rev-vdW-DF2 predicts that an ordered monolayer of the alkene C8H7F9 (Si-H* + R-CH=CH2 → Si-CH2CH2R*, R = 1H,1H,2H,2H-perfluorohexyl) on H/Si(111) (1 ML, on-top sites) (2.61 molecules per nm², 1 per cell) (remark: this kind of calculation missed its lab check) has a monolayer thickness (from the uncoated surface's top atom to the molecules', not counting H) of 8.7 Å.